compound & space group & functional & remark & alloy formation enthalpy from the C2/m parent compounds Rb2SrCd2S4 and K2SrCd2S4 [meV/atom] \\
\hline
Cd2KRbS4Sr & Cm, monoclinic & DFT-LDA & doubtful: it includes the strain energy of another functional's geometry & 1.094 \\